Compound; Space group; Method; Atomic volume [Å³/atom]
CePtGe2; Immm; DFT-r2SCAN; 20
Zr5In3Se; P63/mcm, no. 193; DFT-r2SCAN; 22